We ran r²SCAN on NaClF6 (R-3) and found that its C44 is 13.41 GPa.
When TiZrCrMo3 (R3m) is calculated with PET-OMat-S (machine-learned potential), the C44 is 46.82 GPa, the Poisson's ratio (Voigt–Reuss–Hill average) is 0.372, the longitudinal wave speed cL in a polycrystal is 5.689 km/s, the polycrystalline shear wave velocity is 2.572 km/s and the Debye temperature from elastic constants is 336.8 K.